Computed values

According to r²SCAN, ThAsSe [P4/nmm] has an α_sol (flat surface) of 53 %, a plasmonic figure of merit −ε′/ε″ at 633 nm of 0.00 and a reflectivity R(λ = 633 nm) of 27 %.